DFT results

Na2CuSb in Cmcm, temperature: 300
functional: Boltzmann equation in r2SCAN+rVV10
direction-averaged lattice contribution to the thermal conductivity at room temperature from Boltzmann transport theory at the r2SCAN level: 1.52 W/(m·K)
lowest directional κL at room temperature (r2SCAN, phonon BTE): 1.35 W/(m·K)
ratio of κL in the most conductive direction to that in the least conductive at room temperature (Boltzmann transport, r²SCAN): 1.36
mean relative spectral width of the phonon modes at room temperature from Boltzmann transport theory at the r²SCAN level: 6.63 %
proportion of κL due to wave-like phonon tunnelling at room temperature (Boltzmann equation, r2SCAN): 8.32 %